Simulation summary

r²SCAN+D3(BJ)-ATM run on trigonal indium gallium aluminum phosphide (InGa₂Al₃P₆) [P3m1, no. 156] finished: harmonic mean of the directional hole effective masses = 0.393 mₑ
MN15-L run on TiAsPS6 [R3] finished: harmonic mean of the directional hole effective masses = 1.417 mₑ
r2SCAN meta-GGA run on rhombohedral lithium tantalum bismuth oxide (Li₂TaBiO₆) [R3, no. 146] finished: harmonic mean of the directional hole effective masses = 2.168 mₑ
LDA+U run on monoclinic La₂Hf₂O₇ (lanthanum hafnium oxide) [C2/m, no. 12] (remark: doubtful) finished: harmonic mean of the directional hole effective masses = 1.611 mₑ
r2SCAN meta-GGA run on rhombohedral Al4 Cd1 P4 S1 [R3m, no. 160] finished: harmonic mean of the directional hole effective masses = 0.443 mₑ
DFT-LDA run on trigonal magnesium indium selenide (Mg₂In₂Se₅) [P3̄m1, no. 164] finished: harmonic mean of the directional hole effective masses = 0.366 mₑ
PBEsol+D3(BJ) run on cubic strontium copper phosphide (SrCuP) [F4̄3m, no. 216] finished: harmonic mean of the directional hole effective masses = 0.318 mₑ
r²SCAN+rVV10 run on monoclinic Br6 Ge2 Pb1 [C2/m, no. 12] (remark: doubtful) finished: harmonic mean of the directional hole effective masses = 1.072 mₑ
TASK run on Cs2RbBi3Te2SSe3 [P1] (remark: doubtful) finished: harmonic mean of the directional hole effective masses = 0.950 mₑ
r2SCAN meta-GGA run on trigonal F6 In1 Sb1 V1 [P3, no. 143] (remark: doubtful) finished: harmonic mean of the directional hole effective masses = 6.772 mₑ
rVV10 run on monoclinic Br1 I3 O4 Y4 [Cm, no. 8] finished: harmonic mean of the directional hole effective masses = 0.648 mₑ, arithmetic mean of the Voigt and Reuss shear moduli = 19.44 GPa, E_VRH = 50.21 GPa, max. Γ phonon freq. (computed cell) = 486.0 cm-1, mixing energy relative to YOBr and YOI in the R3̄m structure = 0.854 meV per atom, Poisson's ratio from the Hill-averaged bulk and shear moduli = 0.291
r²SCAN+D3(BJ)-ATM run on Li4AgCl5 [R-3m] finished: harmonic mean of the directional hole effective masses = 2.812 mₑ
PBEsol+D3 run on tetragonal rubidium magnesium phosphide (RbMgP) [P4/nmm, no. 129] finished: harmonic mean of the directional hole effective masses = 0.700 mₑ
r2SCAN meta-GGA run on triclinic indium aluminum gallium selenide (In₂AlGaSe₄) [P1, no. 1] finished: harmonic mean of the directional hole effective masses = 0.370 mₑ, arithmetic mean of the Voigt and Reuss shear moduli = 10.46 GPa, E_VRH = 26.11 GPa, max. Γ phonon freq. (computed cell) = 382.1 cm-1, mixing energy relative to InAlSe₂ and InGaSe₂ in the P1̄ structure = 1.666 meV per atom, Poisson's ratio from the Hill-averaged bulk and shear moduli = 0.247
MS0 run on monoclinic Ga1 In3 Se2 Te2 [Cm, no. 8] finished: harmonic mean of the directional hole effective masses = 0.253 mₑ
r2SCAN meta-GGA run on monoclinic I2 O6 Rb1 Tl1 [Pm, no. 6] finished: harmonic mean of the directional hole effective masses = 0.885 mₑ